Calculations on Be1 Cu2 Sn1 Te4 in No. 82 with HSE06 yield a volume of 27.2 Å³/atom. Calculations on Gd1 Na1 Se2 in No. 166 with r2SCAN yield a volume of 26.1 Å³/atom. With r2SCAN, we obtain for Hf3 O8 Si1 in No. 5 a volume of 10.6 Å³/atom. Calculations on Li1 O6 Pb3 in No. 146 with vdW-DF-cx yield a volume of 13.9 Å³/atom.